Simulation summary

rhombohedral Sn (#166)
functional: DFT-PBEsol
density of states within about 0.2 eV of the Fermi level: 0.538 states/eV per atom
mean Fermi velocity: 12.56 10⁵ m/s

monoclinic TlKMg2Cs2Te4 (#8), shear strain of +1.5% between the [100] and [010] directions
functional: DFT (r2SCAN)
energy relative to the unstrained cell: 0.359 meV/atom
shear stress: 0.181 GPa

orthorhombic NiNbGe (#62), -1% isotropic strain within the (001) plane
functional: DFT (r2SCAN)
lattice constant a: 6.231 Å
lattice constant b: 3.717 Å
lattice constant c: 7.239 Å
density: 8.882 g/cm³
mean distance to the nearest neighbour: 2.445 Å
shortest distance from Nb to its first shell of neighbours: 2.675 Å

TaWIr3Co3 (Amm2), at 10 GPa
functional: DFT-PBEsol
volume: 12.7 Å³ per atom

tetragonal SnCdLi2S4 (#121)
functional: DFT (r2SCAN)
formation energy: -1.03 eV per atom

tetragonal Rb2I3BrF2 (#107)
functional: r2SCAN+D3(BJ)
electron effective mass: 0.40 electron masses

tetragonal Ga2Ni4FeMn (#123), +2% axial strain in the [001] direction
functional: DFT-PBEsol
magnetic moment: 0.91 μB per atom

orthorhombic C2H2N2S2 (#61), at a pressure of 4.5 GPa
functional: GW (G0W0 from r2SCAN)
remark: doubtful: the cells may differ in a second way, such as a distortion that only some of them made, so their differences needn't come from the stated change
theoretical band gap: 4.46 eV

Ba2SrPbTe4 (P2/m)
functional: hybrid DFT (HSE06)
remark: doubtful
hole mass (harmonic mean over directions): 0.622 m_e

Au2AgSn4 (R-3m)
functional: DFT-PBEsol
density of states within about 0.2 eV of the Fermi level: 0.399 states/eV per atom
shear modulus (Hill average): 16.10 GPa
Young's modulus (Hill average): 45.26 GPa
elastic constant C11: 98.83 GPa
elastic constant C12: 76.92 GPa
elastic constant C13: 62.47 GPa

Al4W5 (I4/mmm)
functional: r2SCAN+SOC
density of states within about 0.2 eV of the Fermi level: 0.552 states/eV per atom

trigonal CdCrO6I (#163), AFM stacking of FM (0001) layers
functional: hybrid DFT (HSE06)
theoretical band gap: 2.91 eV

orthorhombic RhIrMoAl (#47)
functional: hybrid DFT (HSE06)
volume: 14.3 Å³ per atom

RbTl3I4 (Cmmm)
functional: AM05
elastic Debye temperature: 96.35 K

LaSH (P-6m2), on the lattice of YSH
functional: hybrid DFT (HSE06)
theoretical band gap: 2.78 eV

monoclinic SbAs3Se6 (#11), -0.8% axial strain in the [100] direction
functional: MN15
theoretical smallest direct gap: 2.469 eV